{"compound": "Fe(C4H4N8)(SCN)2·2H2O", "space_group": "P-1", "method": "r2SCAN+rVV10", "number of electrons in occupied 2p states per N atom": 3.0, "occupied N 2p band center relative to the valence band maximum [eV]": -5.88, "number of electrons in occupied 1s states per H atom": 0.5, "occupied H 1s band center relative to the valence band maximum [eV]": -8.65, "number of electrons in occupied 3p states per S atom": 4.3, "occupied S 3p band center relative to the valence band maximum [eV]": -2.99}
{"compound": "MgCl2·H2O", "space_group": "Pnma, orthorhombic", "method": "r2SCAN+rVV10", "number of electrons in occupied 2p states per O atom": 5.1, "occupied O 2p band center relative to the valence band maximum [eV]": -3.69, "number of electrons in occupied 1s states per H atom": 0.3, "occupied H 1s band center relative to the valence band maximum [eV]": -6.58, "number of electrons in occupied 3p states per Cl atom": 5.7, "occupied Cl 3p band center relative to the valence band maximum [eV]": -1.09}
{"compound": "chalcopyrite In0.5Al0.5As", "method": "r2SCAN+rVV10", "number of electrons in occupied 5s states per In atom": 1.0, "occupied In 5s band center relative to the valence band maximum [eV]": -5.66, "number of electrons in occupied 5p states per In atom": 1.7, "number of electrons in occupied 3p states per Al atom": 1.7, "number of electrons in occupied 4s states per As atom": 1.5, "occupied As 4s band center relative to the valence band maximum [eV]": -10.67}
{"compound": "Ni21Ge2B6", "space_group": "Fm-3m, cubic", "method": "r²SCAN", "number of electrons in occupied 3d states per Ni atom": 8.8, "centre of gravity of the occupied Ni 3d states with respect to the Fermi energy [eV]": -2.26, "number of electrons in occupied 4s states per Ge atom": 1.5, "centre of gravity of the occupied Ge 4s states with respect to the Fermi energy [eV]": -9.79, "number of electrons in occupied 4p states per Ge atom": 3.1, "centre of gravity of the occupied Ge 4p states with respect to the Fermi energy [eV]": -4.68}
{"compound": "Zr5IrCu4", "space_group": "P4/mmm, tetragonal", "method": "r²SCAN", "number of electrons in occupied 4d states per Zr atom": 3.2, "centre of gravity of the occupied Zr 4d states with respect to the Fermi energy [eV]": -2.25, "number of electrons in occupied 5d states per Ir atom": 8.0, "centre of gravity of the occupied Ir 5d states with respect to the Fermi energy [eV]": -3.43, "number of electrons in occupied 3d states per Cu atom": 9.6, "centre of gravity of the occupied Cu 3d states with respect to the Fermi energy [eV]": -3.35}
{"compound": "IrPdIn2", "space_group": "Fm-3m, cubic", "method": "r²SCAN", "number of electrons in occupied 5d states per Ir atom": 8.3, "centre of gravity of the occupied Ir 5d states with respect to the Fermi energy [eV]": -2.52, "number of electrons in occupied 4d states per Pd atom": 9.4, "centre of gravity of the occupied Pd 4d states with respect to the Fermi energy [eV]": -3.38, "number of electrons in occupied 5s states per In atom": 1.0, "centre of gravity of the occupied In 5s states with respect to the Fermi energy [eV]": -7.02}
{"compound": "YRhInAl4", "space_group": "P4/mmm, tetragonal", "method": "r²SCAN", "number of electrons in occupied 4d states per Y atom": 2.6, "centre of gravity of the occupied Y 4d states with respect to the Fermi energy [eV]": -2.56, "number of electrons in occupied 4d states per Rh atom": 8.5, "centre of gravity of the occupied Rh 4d states with respect to the Fermi energy [eV]": -3.51, "number of electrons in occupied 5s states per In atom": 1.0, "centre of gravity of the occupied In 5s states with respect to the Fermi energy [eV]": -6.22}
{"compound": "Mg8Ga3Sn2", "space_group": "Cmmm, orthorhombic", "method": "r²SCAN", "number of electrons in occupied 5p states per Sn atom": 4.3, "centre of gravity of the occupied Sn 5p states with respect to the Fermi energy [eV]": -2.28}